Simulation summary

yttrium indium oxide (YInO₃) (P6₃/mmc, hexagonal) | r2SCAN (remark: doubtful) | harmonic average of the effective mass of holes over crystal directions 1.926 m_e
BeMgCdSSe₂ (Pmm2, orthorhombic), superlattice period 1 + 1 | HSE06 | harmonic average of the effective mass of holes over crystal directions 0.519 m_e